First-principles data

compound	symmetry	case	functional	remark	result
gaseous TiMeCl⁻	-	doublet, anion of: chloro(methyl)titanium	PBE0-D3(BJ)//ωB97X-D3(BJ)	a ground state's spin is unsure	electronic energy of the quartet relative to the doublet -0.07 eV
amorphous InGaZnO4 of low density (4.75 g/cm³)	-	O atom (bonded to 1 In and 2 Ga at 1.82 to 2.10 Å) (the higher in coupling of 2 such), defect-free, quenched sample 4	HSE06 on r²SCAN geometries	such values missed their lab check; a learned potential made the glass	quadrupole coupling C_Q of ¹⁷O 5.63 MHz
amorphous InGaZnO_x (In/Ga/Zn molar ratio 3/2/1)	-	In atom (neighbours O at 2.00, 2.09, 2.15, 2.17 and 2.20 Å; nearest metal Ga at 2.82 Å), pristine, quenched model 1	r²SCAN ΔSCF	not checked against measurements; a learned potential made the glass	core-level In 3d binding-energy shift (relative to its element's mean in the defect-free film) 0.10 eV
Al_Nb defect 4.1 Å beneath the Si-terminated (101̄2) surface of NbSi₂	-	-	BEEF-vdW on rescaled rev-vdW-DF2 geometries	the same calculation in rev-vdW-DF2 missed its lab check on pure metals	substitution energy (Al taken from solid Al, Nb returned to solid Nb) 3.09 eV
amorphous-phase HfO₂	-	reaction Hf-O + HBr → Hf-Br + H-O of one molecule with one Hf-O bond, lowest-lying among such bonds considered	r²SCAN+rVV10	this method missed its lab check on reaction energies; a learned potential made the glass; the search is unsure in glasses with a metal	reaction energy (from the free gas and the empty glass, negative if favourable) -0.26 eV
gaseous PbCl3	-	name: lead trichloride	PBE0-D3(BJ)//ωB97X-D3(BJ)	not checked against measurements	vertical ionization energy 10.04 eV; adiabatic ionization energy 9.28 eV; vertical electron affinity 4.08 eV; adiabatic electron affinity 4.66 eV; anion vertical detachment energy 4.94 eV
tetragonal CuAuSn	I4/mmm	-	r²SCAN + Boltzmann transport with electron-phonon scattering	this method missed its lab check	phonon-limited resistivity at 295 K (along a) 9.22 μΩ cm; phonon-limited resistivity at 295 K (along c) 15.3 μΩ cm; phonon-limited resistivity at 295 K (from the conductivity's mean over directions) 10.6 μΩ cm; electron mean free path at 295 K, as ρλ over the phonon-limited resistivity 10.3 nm
polar Pca2₁ phase of HfO₂ with 9.38 cat.% Sr and compensating vacancies on 4.69% of O sites	-	0 GPa, Hf₂₉Sr₃O₆₁ quasirandom supercell, single configuration	r²SCAN+rVV10	the polar phase is strongly distorted	volume per cation site 34.09 Å³; mean polar displacement of the anions from their fluorite sites 0.201 Å
hydroxylated α-Al2O3(0001), with 15.3 bridging OH per nm²	-	band of the Al-O stretch of OH bonded to two Al (mixed with the motion of the slab's own bonds; one mode per cell) at the reacting site after the step O-H* + SiMe2(NMe2)2 → O-SiMe2(NMe2)* + HNMe2, 1.4 nm² cell	rev-vdW-DF2	not checked against measurements; the product may have lower forms; less sure, as it couples to atoms that were held	infrared intensity (per cell, field normal to the surface) 24 km/mol
breakup of surface-bound SiF₂I₂ into surface-bound SiF₂I and I fragments on (021)-oriented, Si-terminated C49 TiSi₂ (crystal axes chosen so that a < c < b)	-	-	harmonic transition-state theory on optB88-vdW//rev-vdW-DF2	the same calculation in rev-vdW-DF2 missed its lab check on barriers; a pose with a barely broken bond is lower	log10 of the backward rate constant in s⁻¹ (300 °C, per site at unit coverages) -0.5
P substituting for Ru at the Σ3 (112)[11̄0] symmetric tilt grain boundary in CsCl-type RuAl	-	number of solute atoms per unit GB area = 4.59 nm⁻²	r²SCAN + Landauer transport	this method missed its lab check on pure metals' clean boundaries; the solute changed the boundary's structure; may not be converged	specific resistance added to the clean boundary's 1.51 fΩ m²; specific resistance 2.16 fΩ m²; mean electron reflection probability 74.7 %; Landauer conductance per area 0.3455 ×10¹⁵ S/m²
perovskite SrTiO3 with 1 Ba for Sr in 4 formula units	-	(001) film at -2% biaxial strain, space group Cmm2	r²SCAN+rVV10	not checked against measurements; for one orientation of the dopants; its symmetry isn't settled	calculated band gap 2.3 eV
cubic boron arsenide	-	Sn substitutional on As (SnAs), defects of charge -1, ignoring scattering from mobile carriers	PBEsol (partly with r²SCAN force constants) + T-matrix and Boltzmann transport	the same calculation in r2SCAN missed its lab check on dopants that give free carriers	lattice thermal conductivity at 300 K (1e17 defects/cm³) 1240 W/(m K); lattice thermal conductivity at 300 K (1e18 defects/cm³) 1120 W/(m K); lattice thermal conductivity at 300 K (1e19 defects/cm³) 622 W/(m K); lattice thermal conductivity at 300 K (1e20 defects/cm³) 192 W/(m K); lattice thermal conductivity at 300 K (1e21 defects/cm³) 72.8 W/(m K)
bare MgO (100) substrate	-	Si atom (bonded to 3 C and Cl) of intact adsorbed SiMe3Cl, adsorbed at a surface density of 0.71 × 10¹⁴ per cm²	HSE06 ΔSCF on r²SCAN+rVV10 geometries	not checked against measurements; at best metastable, as a reacted form is lower	core-level Si 2p3/2 binding-energy shift (relative to Si bonded to 3 C and Cl in gaseous SiMe3Cl) -0.45 eV
clean Mo(110)	-	one impact of a neutral 15 eV Ar atom, θ = 0° from the surface normal, impact parameter b = 0.87 Å (Mo, top layer) and 0.84 Å (Mo, depth 2.1 Å), T_slab = 0 K, depth = 0 at the topmost host atom, negative above	r²SCAN molecular dynamics	one trajectory, not a mean	kinetic energy of the projectile (at 49.4 fs) 4.16 eV; kinetic energy of the projectile (at 63.6 fs) 4.91 eV; kinetic energy of the projectile (at 76.3 fs) 5.90 eV; kinetic energy of the projectile (at 88.3 fs) 6.26 eV; kinetic energy of the projectile (at 111.8 fs) 6.45 eV; kinetic energy of the projectile (at 123.4 fs) 6.46 eV
loss of one H atom from adsorbed CH₃N(CH₃)CHC(CH₂)O to the Cu(111) surface, leaving CH₃N(CH₂)CHC(CH₂)O* and H*	-	-	r²SCAN+rVV10//rev-vdW-DF2	the same calculation in rev-vdW-DF2 missed its lab check	activation barrier from the adsorbed reactant 0.73 eV